First-principles data

Q: What does r²SCAN+D3(BJ) give for monoclinic ScIn2Te4 in C2/m?
A: The atomic volume is 34.0 Å³/atom.

Q: What does PET-OMat-S (machine-learned potential) give for a neutral tungsten-on-ruthenium antisite defect (WRu) (next to 2 Mo, 8 Ru and 2 W) in hexagonal WMo3Ru12 in P-6m2 (48-atom simulation cell, with respect to the elemental phases)?
A: The E_f is 0.51 eV.